Computed values

At the r²SCAN+D4 level, CaBaS2O8 in #148 shows a static relative permittivity of 7.5. According to r2SCAN, InSrClBr2 in #11 (-2.4% biaxial strain in the (001) plane) has a static relative permittivity of 10.3. According to r2SCAN, GaRbH4 in #216 has a static relative permittivity of 5.4. At the r2SCAN level, CsKRb2Mg4Sb4 in I4mm shows a static relative permittivity of 11.1. At the PBEsol level, PdSrH4 in #71 (+3% shear strain between [001] and [100]) shows a static relative permittivity of 12.5. According to PBEsol, ZrBi2SrO6 in #148 (on the lattice of CaBi2ZrO6) has a static relative permittivity of 37.1. At the PBEsol level, Al4PAs3 in #160 shows a static relative permittivity of 11.3. At the r²SCAN+D3(BJ)-ATM level, Ti2Pt2GeSn in #160 shows a static relative permittivity of 23.2. According to PBEsol, K2AsOF5 in I4mm has a static relative permittivity of 6.3. At the PBEsol level, Ba2Sr2AsBiO in #44 (remark: doubtful) shows a static relative permittivity of 28.6. According to PBEsol, Mg3Te2S in Cc has a static relative permittivity of 7.9. According to r2SCAN, Cd2CaCs2S4 in #12 (+2.4% uniaxial strain along [100], other dimensions held) has a static relative permittivity of 12.4. At the r2SCAN level, BeCaF4 in #88 (+1.8% shear strain between [110] and [001]) shows a static relative permittivity of 7.0. At the r2SCAN level, Al5As2P3 in #160 (-1.5% biaxial strain in the (0001) plane) shows a static relative permittivity of 9.7. At the r²SCAN+D3(BJ)-ATM level, delafossite ScCuO2 in R-3m (-2.4% uniaxial strain along [1-100]) shows a static relative permittivity of 12.1. According to PBEsol, CdFr2H4 in #139 (on the lattice of Fr2MgH4) has a static relative permittivity of 30.6.